Calculated properties

amino-functionalized HfO₂(001) (monoclinic phase, μ-NH₂ coverage 3.8/nm², μ-OH coverage 3.8/nm²), reaction MoCl5 → MoCl4* + Cl*, 1.06 nm² cell
functional: r²SCAN+rVV10
remark: an unconfirmed saddle; the saddle may be that of another motion; the slab has a lower form
Bader charge on the reacting Hf atom in the transition state: 2.66 e
Bader charge on the reacting O atom in the transition state: -1.18 e
Bader charge on the reacting Mo atom in the transition state: 2.25 e
Bader charge on the reacting Cl atom in the transition state: -0.70 e